Calculated properties

Y interstitial in hydrogenated amorphous silicon (a-Si:H, 10 at.% H), q = +1, average of the lowest-energy sites of the cells by r2SCAN meta-GGA (remark: this method missed its lab check; a learned potential made the glass) → nearest-neighbour distance from Y 2.59 Å
Ta (Im-3m), Y on Ta's site at the ⟨100⟩ edge dislocation, Burgers vector ⟨100⟩, line along ⟨011⟩, glide plane (011), one defect per 9.3 Å of line by DFT (PBEsol) → Y nearest-neighbour distance at the dislocation core 2.73 Å, net charge of Y at the dislocation core from Löwdin population analysis -0.08 e, distance from the dislocation core center to the most stable site 1.5 Å, Voronoi excess volume of its most favourable core site before segregation 23.6 %